r²SCAN run on CuPd6Zn5 in Cmmm finished: intraband plasma frequency = 6.48 eV, Fermi-surface rms average of vF = 10.6 ×10⁵ m/s, product of electrical resistivity ρ and carrier mean free path λ = 12.9 ×10⁻¹⁶ Ω m², minimum plasma frequency = 5.50 eV, Drude plasma energy (maximum over directions) = 7.84 eV, resistivity scaling figure of merit ρλ for the best axis = 8.96 ×10⁻¹⁶ Ω m²
r²SCAN run on Y3RhIr2Zn2Sn in Amm2 finished: intraband plasma frequency = 3.03 eV, Fermi-surface rms average of vF = 3.24 ×10⁵ m/s, product of electrical resistivity ρ and carrier mean free path λ = 19.2 ×10⁻¹⁶ Ω m², minimum plasma frequency = 2.66 eV, Drude plasma energy (maximum over directions) = 3.46 eV, resistivity scaling figure of merit ρλ for the best axis = 13.6 ×10⁻¹⁶ Ω m²
r²SCAN run on Ce2Zn5Pb in Cmcm finished: intraband plasma frequency = 2.38 eV, Fermi-surface rms average of vF = 2.96 ×10⁵ m/s, product of electrical resistivity ρ and carrier mean free path λ = 30.3 ×10⁻¹⁶ Ω m², minimum plasma frequency = 1.35 eV, Drude plasma energy (maximum over directions) = 3.41 eV, resistivity scaling figure of merit ρλ for the best axis = 16.2 ×10⁻¹⁶ Ω m²
r²SCAN run on Mg3Ni2Sn2 in R-3m finished: intraband plasma frequency = 5.26 eV, Fermi-surface rms average of vF = 7.55 ×10⁵ m/s, product of electrical resistivity ρ and carrier mean free path λ = 13.9 ×10⁻¹⁶ Ω m², minimum plasma frequency = 4.67 eV, Drude plasma energy (maximum over directions) = 5.53 eV, resistivity scaling figure of merit ρλ for the best axis = 13.2 ×10⁻¹⁶ Ω m²
r²SCAN run on CaPtSb in P-6m2 finished: intraband plasma frequency = 5.07 eV, Fermi-surface rms average of vF = 7.81 ×10⁵ m/s, product of electrical resistivity ρ and carrier mean free path λ = 15.6 ×10⁻¹⁶ Ω m², minimum plasma frequency = 4.47 eV, Drude plasma energy (maximum over directions) = 5.34 eV, resistivity scaling figure of merit ρλ for the best axis = 15.2 ×10⁻¹⁶ Ω m²
r²SCAN run on Ag3CuY4 in P4/mmm finished: intraband plasma frequency = 4.75 eV, Fermi-surface rms average of vF = 6.03 ×10⁵ m/s, product of electrical resistivity ρ and carrier mean free path λ = 13.4 ×10⁻¹⁶ Ω m², minimum plasma frequency = 4.47 eV, Drude plasma energy (maximum over directions) = 4.88 eV, resistivity scaling figure of merit ρλ for the best axis = 12.3 ×10⁻¹⁶ Ω m²
r2SCAN+rVV10 run on Au2BiSbSr in P21/m finished: intraband plasma frequency = 3.92 eV, Fermi-surface rms average of vF = 8.49 ×10⁵ m/s, product of electrical resistivity ρ and carrier mean free path λ = 28.6 ×10⁻¹⁶ Ω m², minimum plasma frequency = 1.90 eV, Drude plasma energy (maximum over directions) = 4.68 eV, resistivity scaling figure of merit ρλ for the best axis = 19.7 ×10⁻¹⁶ Ω m²
r²SCAN run on Mg12ScY3 in P4/mmm finished: intraband plasma frequency = 4.36 eV, Fermi-surface rms average of vF = 4.63 ×10⁵ m/s, product of electrical resistivity ρ and carrier mean free path λ = 13.5 ×10⁻¹⁶ Ω m², minimum plasma frequency = 4.35 eV, Drude plasma energy (maximum over directions) = 4.39 eV, resistivity scaling figure of merit ρλ for the best axis = 13.2 ×10⁻¹⁶ Ω m²
r²SCAN run on GaSc3 in Immm finished: intraband plasma frequency = 3.30 eV, Fermi-surface rms average of vF = 3.21 ×10⁵ m/s, product of electrical resistivity ρ and carrier mean free path λ = 15.4 ×10⁻¹⁶ Ω m², minimum plasma frequency = 2.89 eV, Drude plasma energy (maximum over directions) = 3.57 eV, resistivity scaling figure of merit ρλ for the best axis = 14.0 ×10⁻¹⁶ Ω m²
r2SCAN+rVV10 run on ScSnTe in P4/nmm finished: intraband plasma frequency = 4.76 eV, Fermi-surface rms average of vF = 6.61 ×10⁵ m/s, product of electrical resistivity ρ and carrier mean free path λ = 16.4 ×10⁻¹⁶ Ω m², minimum plasma frequency = 2.43 eV, Drude plasma energy (maximum over directions) = 5.57 eV, resistivity scaling figure of merit ρλ for the best axis = 12.7 ×10⁻¹⁶ Ω m²
r²SCAN run on Mg4Ag4Ga3 in C2/m finished: intraband plasma frequency = 5.56 eV, Fermi-surface rms average of vF = 9.28 ×10⁵ m/s, product of electrical resistivity ρ and carrier mean free path λ = 15.4 ×10⁻¹⁶ Ω m², minimum plasma frequency = 4.38 eV, Drude plasma energy (maximum over directions) = 6.30 eV, resistivity scaling figure of merit ρλ for the best axis = 12.5 ×10⁻¹⁶ Ω m²
r²SCAN run on Ba4LuO12Re2 in R-3m finished: intraband plasma frequency = 0.78 eV, Fermi-surface rms average of vF = 1.19 ×10⁵ m/s, product of electrical resistivity ρ and carrier mean free path λ = 104 ×10⁻¹⁶ Ω m², minimum plasma frequency = 0.68 eV, Drude plasma energy (maximum over directions) = 0.83 eV, resistivity scaling figure of merit ρλ for the best axis = 97.1 ×10⁻¹⁶ Ω m²
r²SCAN run on PtTa6V in Pm-3 finished: intraband plasma frequency = 3.06 eV, Fermi-surface rms average of vF = 2.78 ×10⁵ m/s, product of electrical resistivity ρ and carrier mean free path λ = 15.6 ×10⁻¹⁶ Ω m²
r²SCAN run on HTa in Cccm finished: intraband plasma frequency = 5.80 eV, Fermi-surface rms average of vF = 7.91 ×10⁵ m/s, product of electrical resistivity ρ and carrier mean free path λ = 12.4 ×10⁻¹⁶ Ω m², minimum plasma frequency = 5.27 eV, Drude plasma energy (maximum over directions) = 6.14 eV, resistivity scaling figure of merit ρλ for the best axis = 11.3 ×10⁻¹⁶ Ω m²
r²SCAN run on Zr6NiS2 in P-62m finished: intraband plasma frequency = 3.03 eV, Fermi-surface rms average of vF = 3.53 ×10⁵ m/s, product of electrical resistivity ρ and carrier mean free path λ = 20.6 ×10⁻¹⁶ Ω m², minimum plasma frequency = 1.53 eV, Drude plasma energy (maximum over directions) = 4.78 eV, resistivity scaling figure of merit ρλ for the best axis = 8.54 ×10⁻¹⁶ Ω m²
r2SCAN+U run on Sr3CaMn2FeO10 in I4mm finished: intraband plasma frequency = 1.59 eV, Fermi-surface rms average of vF = 3.58 ×10⁵ m/s, product of electrical resistivity ρ and carrier mean free path λ = 77.3 ×10⁻¹⁶ Ω m², minimum plasma frequency = 0.44 eV, Drude plasma energy (maximum over directions) = 1.93 eV, resistivity scaling figure of merit ρλ for the best axis = 53.5 ×10⁻¹⁶ Ω m²